Calculated properties

InSbS₂ (#10) | DFT (PBEsol) | ⟨d⟩ from the Sb site to its 2 NNs: 2.727 angstrom